First-principles data

With hybrid DFT (HSE06), we obtain for an O vacancy defect (Vac$_{O}$) in cubic Y$_3$ScO$_6$ (space group Ia-3, no. 206) an ε(2+/+) − E$_v$ of 3.12 eV, an E$_c$ − ε(2+/+) of 2.25 eV, an ε(+/0) − E$_v$ of 4.17 eV, a donor ionization energy (+/0) of 1.20 eV, an acceptor ionization energy (0/-) of 5.11 eV and an E$_c$ − ε(0/-) of 0.26 eV. Calculations on a substitutional C impurity at the Zr site (C$_{Zr}$) in monoclinic zirconia with DD-RSH-CAM yield an ε(2-/3-) − E$_v$ of 5.54 eV and an E$_c$ − ε(2-/3-) of 0.73 eV. With DD-RSH-CAM, we obtain for interstitial H in Sc6TeO12 (space group R-3) an ε(+/-) − E$_v$ of 4.77 eV and an E$_c$ − ε(+/-) of 1.91 eV. Calculations on a Mg vacancy defect (Vac$_{Mg}$) in tetragonal Mg$_2$Zn$_3$SeS$_4$ (space group I-4m2, no. 119) with DD-RSH-CAM (remark: further charges may be stable) yield an acceptor ionization energy (0/-) of 1.77 eV, an E$_c$ − ε(0/-) of 2.48 eV, an ε(-/2-) − E$_v$ of 2.15 eV and an E$_c$ − ε(-/2-) of 2.11 eV. Calculations on a H interstitial (H$_{i}$) in rock-salt lanthanum phosphide with r²SCAN+rVV10 with HSE06 band edges yield an ε(+/0) − E$_v$ of 0.12 eV and a donor ionization energy (+/0) of 0.00 eV. Calculations on a H interstitial (H$_{i}$) in tetragonal Be$_2$TeSe (space group I-42d, no. 122) with hybrid DFT (HSE06) yield an ε(+/-) − E$_v$ of 1.12 eV and an E$_c$ − ε(+/-) of 1.84 eV. Calculations on a substitutional C impurity at the Si site neighboring a substitutional Hf impurity at the Si site (C$_{Si}$–Hf$_{Si}$) in beta-silicon nitride with hybrid DFT (HSE06) (remark: some electrons of C_Si–Hf_Si(-4) may be the host's own; C_Si–Hf_Si(-4) may not be converged) yield an ε(3-/4-) − E$_v$ of 5.37 eV and an E$_c$ − ε(3-/4-) of 0.40 eV. With r²SCAN with HSE06 band edges, we obtain for Rh on Sr's site in Sr2RhTaO6 (space group I4/m) an ε(+/0) − E$_v$ of 1.05 eV, a donor ionization energy (+/0) of 1.97 eV, an acceptor ionization energy (0/-) of 2.28 eV, an E$_c$ − ε(0/-) of 0.74 eV, an ε(-/2-) − E$_v$ of 2.65 eV and an E$_c$ − ε(-/2-) of 0.37 eV. Calculations on interstitial Al (Al$_{i}$) in scandium aluminate perovskite with r²SCAN with HSE06 band edges (remark: further charges may be stable) yield an ε(3+/2+) − E$_v$ of 4.72 eV, an E$_c$ − ε(3+/2+) of 1.85 eV, an ε(2+/+) − E$_v$ of 5.64 eV and an E$_c$ − ε(2+/+) of 0.94 eV. With hybrid DFT (HSE06), we obtain for Sr vacancy in Sr2NbN3 (space group C2/c) (site 8f at 0.24 0.2 0.86) (remark: further charges may be stable) an ε(0/2-) − E$_v$ of 1.17 eV and an E$_c$ − ε(0/2-) of 2.19 eV. With r²SCAN with HSE06 band edges, we obtain for interstitial F in orthorhombic YF3 (space group Pnma) an ε(+/0) − E$_v$ of 1.39 eV, a donor ionization energy (+/0) of 8.87 eV, an acceptor ionization energy (0/-) of 2.90 eV and an E$_c$ − ε(0/-) of 7.36 eV. With r²SCAN with HSE06 band edges, we obtain for a substitutional Cl impurity at the O site (Cl$_{O}$) in tetragonal lanthanum oxyfluoride an ε(+/0) − E$_v$ of 5.26 eV, a donor ionization energy (+/0) of 1.10 eV, an acceptor ionization energy (0/-) of 5.53 eV and an E$_c$ − ε(0/-) of 0.84 eV. With r²SCAN with HSE06 band edges, we obtain for Ni on Mg's site in spinel Y2MgS4 (space group Fd-3m) an ε(+/0) − E$_v$ of 0.52 eV, a donor ionization energy (+/0) of 2.26 eV, an acceptor ionization energy (0/-) of 2.28 eV and an E$_c$ − ε(0/-) of 0.50 eV. Calculations on a substitutional Co impurity at the Si site (Co$_{Si}$) in moissanite-6H (silicon carbide) (2b position, fractional coordinates 1/3, 2/3, 0.17) with r²SCAN with HSE06 band edges yield an ε(+/0) − E$_v$ of 1.34 eV, a donor ionization energy (+/0) of 1.57 eV, an acceptor ionization energy (0/-) of 1.81 eV, an E$_c$ − ε(0/-) of 1.11 eV, an ε(-/2-) − E$_v$ of 2.28 eV and an E$_c$ − ε(-/2-) of 0.63 eV. Calculations on a H interstitial (H$_{i}$) in rhombohedral BiSiTe$_3$ (space group R-3, no. 148) with hybrid DFT (HSE06) yield an ε(+/-) − E$_v$ of 0.49 eV and an E$_c$ − ε(+/-) of 0.75 eV. Calculations on a substitutional Y impurity at the Ca site (Y$_{Ca}$) in orthorhombic Ca$_2$Ge (dicalcium germanide) (space group Pnma, no. 62) (crystallographic site 4c, frac. coords. [0.15, 0.25, 0.58]) with r²SCAN with HSE06 band edges yield an ε(+/0) − E$_v$ of 0.73 eV and a donor ionization energy (+/0) of 0.01 eV. Calculations on a P vacancy defect (Vac$_{P}$) in monoclinic Ca$_3$Al$_2$P$_4$ (space group C2/c, no. 15) (Wyck. 8f, x/a = 0.16, y/b = 0.09, z/c = 0.94) with r²SCAN with HSE06 band edges yield an acceptor ionization energy (0/-) of 1.70 eV and an E$_c$ − ε(0/-) of 0.23 eV. Calculations on a substitutional Sr impurity at the Hf site neighboring a substitutional W impurity at the Hf site (Sr$_{Hf}$–W$_{Hf}$) in m-hafnium oxide with hybrid DFT (HSE06) (remark: the host may rearrange around Sr_Hf–W_Hf(+2)) yield an ε(2+/0) − E$_v$ of 0.79 eV and an E$_c$ − ε(2+/0) of 4.90 eV. With r²SCAN+rVV10 with HSE06 band edges, we obtain for a substitutional As impurity at the Ge site (As$_{Ge}$) in chalcopyrite MgGeSb$_2$ an ε(+/0) − E$_v$ of 0.54 eV, a donor ionization energy (+/0) of 0.46 eV, an acceptor ionization energy (0/-) of 0.86 eV and an E$_c$ − ε(0/-) of 0.14 eV. With r²SCAN with HSE06 band edges, we obtain for a substitutional Si impurity at the B site (Si$_{B}$) in monoclinic Sr$_3$B$_6$O$_{11}$F$_2$ (space group P2$_1$, no. 4) (site at 0.1 0.86 0.94, multiplicity 2, Wyckoff letter a) an ε(+/-) − E$_v$ of 5.08 eV and an E$_c$ − ε(+/-) of 2.16 eV. With hybrid DFT (HSE06), we obtain for a Li interstitial (Li$_{i}$) in orthorhombic Ca$_2$Sn (dicalcium stannide) (space group Pnma, no. 62) an ε(+/0) − E$_v$ of 0.39 eV and a donor ionization energy (+/0) of 0.00 eV. With hybrid DFT (HSE06), we obtain for interstitial Te (Te$_{i}$) in tetragonal CdBeTe$_2$ (space group I-42d, no. 122) an ε(2+/+) − E$_v$ of 0.11 eV, an E$_c$ − ε(2+/+) of 2.62 eV, an ε(+/0) − E$_v$ of 0.33 eV, a donor ionization energy (+/0) of 2.41 eV, an acceptor ionization energy (0/-) of 2.46 eV and an E$_c$ − ε(0/-) of 0.28 eV. Calculations on a substitutional Si impurity at the N site (Si$_{N}$) in monoclinic Ca(SCN)$_2$ (calcium thiocyanate) (space group C2/c, no. 15) with hybrid DFT (HSE06) yield an ε(3+/2+) − E$_v$ of 0.77 eV, an E$_c$ − ε(3+/2+) of 3.83 eV, an ε(2+/+) − E$_v$ of 1.15 eV, an E$_c$ − ε(2+/+) of 3.45 eV, an ε(+/0) − E$_v$ of 1.87 eV and a donor ionization energy (+/0) of 2.73 eV. Calculations on a substitutional C impurity at the O site (C$_{O}$) in orthorhombic ZnSeO$_3$ (zinc selenite) (space group Pnma, no. 62) (8d site (0.19, 0.08, 0.37)) with DD-RSH-CAM (remark: further charges may be stable) yield an ε(-/2-) − E$_v$ of 3.79 eV and an E$_c$ − ε(-/2-) of 2.53 eV.